short-circuited Mo(110)/Pca2_1-Hf$_{0.5}$Zr$_{0.5}$O$_2$(001)/Mo(110) heterostructure, t = 8 cation layers, cation-ordered, Mo (bcc) strained to lattice-match the film, abrupt monodomain model, P = 0 for cubic fluorite, upper interface with Sc on every outermost cation site and 1/2 V_O per site, P down (away from the upper interface)
functional: RPBE on r2SCAN+rVV10 geometries
remark: not checked against measurements
change in electron barrier height at the top interface relative to the stoichiometric interface: 0.93 eV